Simulation summary

compound	space group	system	method	remark	result	lab value
YAg2In	Fm-3m	-	HISS	-	computed band gap 0.00 eV	-
Ca2MgGa3	R-3m	constrained to the Ca2MgAl3 lattice	r²SCAN	-	density of states within about 0.2 eV of the Fermi energy 0.451 states/eV per atom; Drude plasma energy ħω_p averaged over directions 6.293 eV; free-carrier plasma energy in the ab plane 6.928 eV; intraband plasma energy for polarisation parallel to the c axis 4.779 eV; direction-averaged ρλ 11.58 10⁻¹⁶ Ω m²; ρλ figure of merit for basal-plane transport 10.26 10⁻¹⁶ Ω m²	-
ordered Ba0.5Sr0.5Pb2As2	P2/m	-	optB88-vdW	-	average volume per atom 33.3 Å^3/atom	-
Ag3AlGa2O6	C2/m	uniaxial [001] strain of +1%	mBJ	-	computed band gap 1.88 eV	-
Sc2C	R-3m	-	PBEsol	-	average volume per atom 17.3 Å^3/atom	-
TiMo3S5Se3	P3m1	constrained to the TiSn3S5Se3 lattice	HSE06	-	computed band gap 0.00 eV	-
AgSnBr3	P1	-	RS-DDH+SOC	-	computed band gap 3.47 eV	-
NaLi5TePo2	Imm2	-	optB88-vdW	doubtful: the cell isn't fully relaxed	average volume per atom 26.3 Å^3/atom	-
H6O2ICl	R3m	-3% (0001) biaxial strain	HSE06+D3	-	computed lowest direct band-gap energy E_dir 5.554 eV; strain energy per atom 2.430 meV atom⁻¹; average in-plane normal stress (+ tensile, − compressive) -0.821 GPa	-
Cu3In4	Cmmm	-	PET-OMAD-S (machine-learned potential)	-	average volume per atom 18.3 Å^3/atom	-
Ba2BiI	R-3m	-	HSE06	-	computed lowest direct band-gap energy E_dir 1.570 eV; reciprocal of the direction-averaged inverse hole effective mass 0.555 mₑ	-
Sm3CoSn	Pm-3m	-	PBEsol	doubtful	ΔE_f -0.30 eV atom⁻¹	-
Hg4S2SeTe	Cm	on the lattice of Cd4S2SeTe	MGGAC	-	computed lowest direct band-gap energy E_dir 0.221 eV	-
Fr2CuAgTiTe4	C222	-	r²SCAN	without LO-TO splitting	highest-frequency Γ mode without LO–TO splitting 283 cm⁻¹	-
Ga3AlN3P	P3m1	-	MACE-MPA-0 (machine-learned potential)	-	G_VRH 64.66 GPa; Young's modulus (Voigt–Reuss–Hill average) 163.8 GPa; C11 199.0 GPa; C12 69.52 GPa; C13 68.58 GPa; C33 244.5 GPa	-
HfAuAl	P63/mmc	-	optPBE-vdW	-	density of states within about 0.2 eV of the Fermi energy 0.814 states/eV per atom; total energy with respect to the F-43m structure 3.14 meV atom⁻¹	-
Sc4CuAgGa6	Fmm2	-	PBEsol	doubtful: the cell and its end members may not have kept one structure	ΔH_mix relative to Sc2CuGa3 (Pmm2) and Sc2AgGa3 (Pmm2) 3.698 meV atom⁻¹	-
AlNbO4	Pnc2	uniaxial [100] strain of +2.4%	r²SCAN	without LO-TO splitting	highest-frequency Γ mode without LO–TO splitting 874 cm⁻¹	-
CaVO2	R-3m	-	PBEsol	not the ground state	ΔE_f -2.30 eV atom⁻¹	-
VCo	Cmmm	-	SevenNet-l3i5 (machine-learned potential)	doubtful: it relaxed to a cell whose proportions differ from the given one's by over 8%	average volume per atom 11.6 Å^3/atom	-
MnIr2Ga	P4/mmm	-	PBEsol	-	lowest q = 0 optical phonon frequency ν_opt (minus sign if imaginary) 98.12 cm⁻¹	-
WIr2Ni	I4/mmm	-	HISS	without LO-TO splitting	highest-frequency Γ mode without LO–TO splitting 263 cm⁻¹	-
Zn3TeS2	I212121	+1% biaxial strain in the (001) plane	MACE-MPA-0 (machine-learned potential)	-	average volume per atom 21.2 Å^3/atom	-
β-MoSi2	P6222	+1.2% biaxial strain in the (10-10) plane	r²SCAN	-	unit cell dimension c 6.656 Å; mass density 6.215 g/cc; mean distance to the closest neighbouring atom 2.578 Å; distance from silicon to the closest atom in its first coordination shell 2.569 Å; maximum first-shell bond length around silicon 2.690 Å; strain perpendicular to the (10-10) plane -0.521 %	unstrained MoSi2 (C40, hexagonal, P6222): density 6.29 g/cm³ (X-ray); unstrained MoSi2 (hexagonal C40, P6222): a = 4.642, c = 6.529 Å (metastable phase)
ZrTi2Pt3Si3	P3m1	+2% biaxial strain in (0001), no Poisson relaxation	PBEsol0	-	computed band gap 2.30 eV	-
SnGe5	Imm2	+1.5% (010) biaxial strain	HSE06	-	average volume per atom 25.4 Å^3/atom	-
Co2CuAl2	Cm	-	PBEsol+DMFT	-	computed band gap 0.00 eV	-
hexagonal Pd2Ge	-	+1% (0001) biaxial strain	PBEsol	-	lowest q = 0 optical phonon frequency ν_opt (minus sign if imaginary) 61.62 cm⁻¹	-
NaAg2InCl6	R3	-	r2SCAN+D3(BJ)	-	conduction-band effective mass 0.42 mₑ	-
Sc2HfNbGe2	P-4m2	constrained to the Sc2TiNbGe2 lattice	LDA+SOC	-	density of states within about 0.2 eV of the Fermi energy 0.852 states/eV per atom	-
Au2SnSb2	C2/m	-	HSE06	-	computed band gap 0.00 eV	-
HfTiLi2	P4mm	on the lattice of HfTiAg2	PBEsol	-	ρλ figure of merit for basal-plane transport 11.03 10⁻¹⁶ Ω m²; ρ_0 × λ (∥ c) 18.49 10⁻¹⁶ Ω m²	-